Computed values

Calculations on the reaction O-H* + W(NtBu)2(NMe2)2 → O-W(NtBu)2(NMe2)* + HNMe2 (first ligand exchange) on a-InGaZnO₄ surface with an areal OH density of 6.9 × 10¹⁴ cm⁻² (simulation cell of area 1.16 nm²) with r²SCAN+rVV10 (remark: crowded by its periodic images; one patch of a glass that a learned potential made; charges from the smooth valence density) yield an atoms-in-molecules (Bader) charge on the reacting tungsten in the activated complex of 2.49 e and an atoms-in-molecules (Bader) charge on the reacting nitrogen in the activated complex of -1.23 e. Calculations on the etch step *OH + *OH → *O + H2O(g) (H2O forming from OH and a neighbouring OH; once the site has reacted with 2 HF) on clean monoclinic WO₃(001) surface (cell area 1.08 nm²) with r²SCAN+rVV10 yield a Bader charge of the reacting W atom in the activated complex of 3.15 e and a Bader charge of the reacting H atom in the activated complex of 0.65 e.